Nb2C [P-3m1], Pb substituting for Nb, 1 in 18 by r²SCAN+SOC → ΔE_sub 3.9 eV
orthorhombic magnesium selenate (MgSeO4) [Pnma, orthorhombic], substitutional Br on the O site (Br_O) (site 3 of 3), 1 in every 32 substituted by rev-vdW-DF2 (remark: doubtful: it includes the strain energy of another functional's geometry) → ΔE_sub 3.3 eV